DFT results

Q: What does r²SCAN give for Sr3MgGa3 intermetallic (Cmcm)?
A: The local magnetic moment on Mg is -0.04 μ_B.